First-principles data

| crystal | symmetry | system | theory | median mean free path Λ of thermal energy carriers [nm] | median v_g of heat-carrying phonons [km s⁻¹] | median relaxation time τ of the heat carriers [ps] |
|---|---|---|---|---|---|---|
| monoclinic AlTaO₄ | P2₁/c, no. 14 | T/K = 600 | r2SCAN meta-GGA | 6.6 | 3.4 | 2.0 |
| orthorhombic Sr₃GaP₃ | Cmce, no. 64 | T/K = 300 | r2SCAN+rVV10 | 56 | 2.5 | 19 |
| monoclinic Na₂SnTeO₆ | P2₁/c, no. 14 | T/K = 300 | r2SCAN meta-GGA | 25 | 3.5 | 7.1 |
| tetragonal Ba₂MnO₄ | I4/mmm, no. 139 | T/K = 600 | r2SCAN+U | 8.3 | 2.8 | 2.5 |